Ba2O6SrW (C2/m), W-site Mn, under the most favorable growth conditions for the defect by r2SCAN with HSE06 band edges -> E_form at the VBM (q = +1) 1.29 eV, E_form at the VBM (q = 0) 2.36 eV, E_form at the VBM (q = -1) 3.58 eV, E_form at the VBM (q = -2) 5.12 eV
K3NaO6Th2 (C2/c), Th-site Nb, reduced coordinates (0, 0.25, 0.25), position 4e by r2SCAN with HSE06 band edges -> FWHM at 300 K of the luminescence from hole capture by a centre of charge 0 0.69 eV
AuI (P4_2/ncm) by GW (G0W0@r2SCAN) -> calculated band gap 2.58 eV
Bi2CaO6Ti (R3) by r2SCAN meta-GGA -> square root of the per-axis mean-square displacement (MSD) of Ca at 0 K 0.046 Å, square root of the per-axis mean-square displacement (MSD) of Bi at 0 K 0.034 Å, square root of the per-axis mean-square displacement (MSD) of Ti at 0 K 0.040 Å, square root of the per-axis mean-square displacement (MSD) of O at 0 K 0.061 Å